DFT results

formula & symmetry & system & theory & remark & result \\
\hline
Al$_{6}$P$_{3}$AsSb$_{2}$ & P3m1 & neutral Sb antisite on the As site, 48-atom cell, from the pure elements & WC & doubtful: it includes the strain energy of another functional's geometry & formation energy 0.95 eV \\
WSSe & Pnnm & ultrathin sheet, 2 layers & rev-vdW-DF2 & - & hole mass (harmonic mean over directions) 1.192 m_e \\